Calculated properties

VASP (PBE) gives copper containing trace antimony at 300 °C a binding energy of the vacancy–solute complex of 0.511 eV, a solute relaxation volume (ΔV_rel) of 12.3 Å^3, a pre-exponential frequency factor of 3.14 THz and a solute diffusion coefficient as log₁₀ D (D in cm²/s) of -14.34.
VASP (PBE) gives a dilute solid solution of indium in silver held at 480 °C and −1.5 GPa (remark: positive pressure is hydrostatic tension) a binding energy of the vacancy–solute complex of 0.0965 eV, an activation energy for vacancy–solute exchange of 0.407 eV, a pre-exponential frequency factor of 1.70 THz and a solute diffusion coefficient as log₁₀ D (D in cm²/s) of -12.07.
VASP (PBE) gives a dilute solid solution of bismuth in silver held at 250 °C and −1.5 GPa (remark: positive pressure is hydrostatic tension) a binding energy of the vacancy–solute complex of 0.321 eV, a pre-exponential frequency factor of 1.73 THz and a solute diffusion coefficient as log₁₀ D (D in cm²/s) of -14.68.
Our DFT code (LDA) gives aluminum containing trace lead at 110 °C a binding energy of the vacancy–solute complex of 0.407 eV, a pre-exponential frequency factor of 1.48 THz and a solute diffusion coefficient as log₁₀ D (D in cm²/s) of -13.18.
DFT (PBEsol) gives a dilute solid solution of thallium in copper held at 240 °C and +0.4 GPa (remark: positive pressure is hydrostatic tension) a binding energy of the vacancy–solute complex of 0.404 eV and a solute relaxation volume (ΔV_rel) of 11.5 Å^3.
VASP (PBE) gives a dilute solid solution of antimony in silver held at 430 °C and −1.5 GPa (remark: positive pressure is hydrostatic tension) a binding energy of the vacancy–solute complex of 0.289 eV, an activation energy for vacancy–solute exchange of 0.476 eV, a pre-exponential frequency factor of 1.93 THz and a solute diffusion coefficient as log₁₀ D (D in cm²/s) of -11.76.
DFT (PBEsol) gives a dilute solid solution of tin in copper held at 390 °C and −0.8 GPa (remark: positive pressure is hydrostatic tension) a binding energy of the vacancy–solute complex of 0.372 eV, a solute relaxation volume (ΔV_rel) of 10.0 Å^3 and a pre-exponential frequency factor of 3.15 THz.
VASP (PBE) predicts that a dilute solid solution of tantalum in copper held at 575 °C and −0.8 GPa (remark: positive pressure is hydrostatic tension) has a binding energy of the vacancy–solute complex of 0.0847 eV, a solute relaxation volume (ΔV_rel) of 8.42 Å^3, a pre-exponential frequency factor of 3.97 THz and a solute diffusion coefficient as log₁₀ D (D in cm²/s) of -12.74.